interstitial O at the Σ7 (21-30) twin boundary in WC-type TaN, solute at its minimum-energy site, area per solute 0.90 nm² by r²SCAN → r_min(O–Ta) measured from the solute 2.17 Å, r_min(O–N) measured from the solute 2.73 Å, Bader charge of the O solute -1.36 e, oxygen solute atomic volume from Voronoi analysis 12.7 Å³